Simulation summary

crystal	system	theory	remark	result
monoclinic hafnium oxide	Si replacing Hf adjacent to Nb replacing Hf, net spin 1 μB at charge -2 and 2 μB at charge -3	DFT-HSE06	may be a broken-symmetry spin state; the pair isn't bound at some charges	mass-weighted atomic displacement between the relaxed -2 and -3 charge states 1.80 amu^½ Å; ΔR_max between charge states -2 and -3 0.12 angstrom
hydroxylated (101) surface of α-cristobalite SiO2 with 4.9 single silanol groups nm⁻²	etch step (*NH)2(*O)SiF + HF(g) + NH3(g) → (*NH)(*O)SiF2···*NH2 + NH3(g) (HF adding across the Si-N back bond, with NH3 as the proton's relay; NH in place of two of the site's O neighbours), 1.63 nm² cell	HSE06-D3(BJ)//r²SCAN+rVV10	r2SCAN+rVV10 missed its lab check on barriers; a higher saddle may lie on the way; the saddle covers only a later part of the step; the saddle covers only part of the step	reverse barrier from the adsorbed products 0.16 eV